Calculated properties

| crystal | theory | lowest zone-center optical phonon frequency (negative if imaginary) [cm⁻¹] |
|---|---|---|
| 3R-AgInO2 | DFT-r2SCAN | 81.66 |